First-principles data

Within MACE-MPA-0 (machine-learned potential), orthorhombic Hf3 Nb1 O8 in Cmmm, no. 65 is found to have an energy of formation of -3.4 eV per atom.